First-principles data

Ge-site-doped SiGe (F-43m) with 3.7×10²⁰ B atoms per cm³ (1.56% of that sublattice), chemically ordered alloy, periodic neutral impurities, r2SCAN lattice of the undoped host, spin-orbit coupling neglected by TASK on r2SCAN geometries (remark: not checked against measurements) → band velocity at the Fermi surface normalized to the undoped band's (corrected for the dopant array's band folding) 0.99, spectral weight retained by the unfolded band at E$_{F}$ 99 %, B-projected weight of the band at E$_{F}$ 0.9 %, percentage contribution of the replaced atom to the undoped band at the Fermi level 1.0 %
the reaction MoCp(CO)2(NO)* → MoCp(CO)2* + NO* on Mo(111) by optB88-vdW//rev-vdW-DF2 (remark: the same calculation in rev-vdW-DF2 missed its lab check; it probably has a faster way to split) → activation energy from the adsorbed reactant 0.06 eV, E$_{TS}$ − E(gas-phase reactant) -5.26 eV